First-principles data

Q: What does DFT (r2SCAN) give for Sr3Al3Ge2NbO14 in P321?
A: The formation energy from the elements is -3.00 eV atom⁻¹.